Calculated properties

| compound | space group | functional | result |
|---|---|---|---|
| CaZnGe2O6 | C2/c, #15 | r2SCAN | hole mass (along [10−1]) 2.2 m_e; hole mass (along b) 15 m_e; hole mass (at 23° from the normal to the ab plane) 21 m_e |
| K3YSb2Se6 | C2/m, #12 | r2SCAN+rVV10 | energy of formation -1.22 eV/atom |
| La4Fe3IrSi4 | P-4m2, #115 | r2SCAN | mean Bader basin volume (La) 25.6 Å³; mean Bader basin volume (Fe) 13.5 Å³; mean Bader basin volume (Ir) 22.1 Å³; mean Bader basin volume (Si) 21.0 Å³ |
| Sc2MoRh9 | P4/mmm | r2SCAN | wavelength (dip in reflectance) 470 nm; reflectance (dip in reflectance) 59 % |